Computed values

Compound	Symmetry	System	Method	Remark	Result
SrCa2In2As4	C2/m	-	r2SCAN meta-GGA	doubtful	m_h* (harmonic average over directions) 0.293 m₀
ordered SrAl2Te2.5Se1.5	P1, no. 1	-	DFT (PBEsol)	-	m_h* (harmonic average over directions) 0.597 m₀; shear modulus (VRH average) 16.99 GPa; Young's modulus E in the Hill approximation 42.62 GPa; maximum phonon frequency at Γ (simulation cell) 391.6 cm-1; alloy formation enthalpy from the P4/nbm parent compounds SrAl2Te4 and SrAl2Se4 16.85 meV per atom; VRH Poisson's ratio 0.254
ordered In0.5Ga0.5S0.25Te0.5Se0.25	Pm, no. 6	-	HSE06+D3(BJ)	-	m_h* (harmonic average over directions) 0.269 m₀; shear modulus (VRH average) 17.99 GPa; Young's modulus E in the Hill approximation 45.15 GPa; maximum phonon frequency at Γ (simulation cell) 296.8 cm-1; alloy formation enthalpy from the Pm parent compounds In2Ga2SSe3 and In2Ga2STe3 -2.897 meV per atom; VRH Poisson's ratio 0.255
VPb2I6	C2/m, no. 12	-	rVV10	-	m_h* (harmonic average over directions) 1.285 m₀; shear modulus (VRH average) 6.88 GPa; Young's modulus E in the Hill approximation 18.26 GPa; maximum atom-resolved spin moment 2.762 Bohr magnetons; VRH Poisson's ratio 0.327
MgIn2SeS2Te	P1, no. 1	-	r2SCAN meta-GGA	doubtful	m_h* (harmonic average over directions) 0.423 m₀
K3Ca2F7	I4/mmm, no. 139	-	MS0	doubtful	m_h* (harmonic average over directions) 6.922 m₀
ordered RbIBr0.5Cl0.5	Cm, no. 8	superlattice period 1 + 1	N12	doubtful	m_h* (harmonic average over directions) 2.493 m₀
CsInSe	C2/m	-	rMS-RPBEl	doubtful	m_h* (harmonic average over directions) 1.313 m₀
CsPtO6I	P312	-	mTASK	doubtful	m_h* (harmonic average over directions) 9.130 m₀
NaLaIn2Cl6	R3, no. 146	-	LAK	-	m_h* (harmonic average over directions) 3.282 m₀
BeCdHgS3	Cm	-	PBEsol+D3	-	m_h* (harmonic average over directions) 0.319 m₀
ordered Mg0.5Zn0.5Al2O4	R3m, no. 160	-	r²SCAN+D3(BJ)-ATM	-	m_h* (harmonic average over directions) 1.342 m₀
ordered Mg0.5Zn0.5Se	Pmn21, no. 31	-	SCAN+rVV10	doubtful	m_h* (harmonic average over directions) 0.669 m₀
C2Br4S2	P21/c, no. 14	-	rVV10	doubtful	m_h* (harmonic average over directions) 2.563 m₀
Mg2SnPbPAs3	P1, no. 1	-	MGGAC	-	m_h* (harmonic average over directions) 0.291 m₀
Cs2TeS2	Cmc21, no. 36	-	r2SCAN meta-GGA	-	m_h* (harmonic average over directions) 4.912 m₀
Na2Li2CaP2	R-3m, no. 166	-	DFT (PBEsol)	-	m_h* (harmonic average over directions) 0.392 m₀; shear modulus (VRH average) 28.75 GPa; Young's modulus E in the Hill approximation 69.01 GPa; C11 89.68 GPa; C12 20.06 GPa
ordered SnPtS3Te0.5Se0.5	Cm, no. 8	-	HSE06+D3(BJ)	-	m_h* (harmonic average over directions) 0.473 m₀; shear modulus (VRH average) 32.16 GPa; Young's modulus E in the Hill approximation 79.49 GPa; maximum phonon frequency at Γ (simulation cell) 356.9 cm-1; alloy formation enthalpy from the Pm parent compounds SnPtS3Se and SnPtS3Te 2.016 meV per atom; VRH Poisson's ratio 0.236
FrGaS2	C2/c	-	DFT (PBEsol)	-	m_h* (harmonic average over directions) 2.324 m₀; shear modulus (VRH average) 7.71 GPa; Young's modulus E in the Hill approximation 19.89 GPa; VRH Poisson's ratio 0.291; longitudinal wave velocity of the polycrystalline aggregate 2.347 km/s
Na2MgSiTe4	I-42m, no. 121	-	LDA+SOC	-	m_h* (harmonic average over directions) 0.614 m₀; shear modulus (VRH average) 9.02 GPa; Young's modulus E in the Hill approximation 24.35 GPa; C11 32.33 GPa; C12 27.22 GPa
Zn5Ga2S8	I-4m2, no. 119	-	r2SCAN meta-GGA	-	m_h* (harmonic average over directions) 0.541 m₀
Sr4CdO5	I4/mmm, no. 139	-	PBEsol+D3(BJ)	doubtful	m_h* (harmonic average over directions) 0.889 m₀
MgHfIrAl	F-43m, no. 216	-	TM	-	m_h* (harmonic average over directions) 0.643 m₀
SrCdSn2O6	R3, no. 146	-	WC	doubtful	m_h* (harmonic average over directions) 2.073 m₀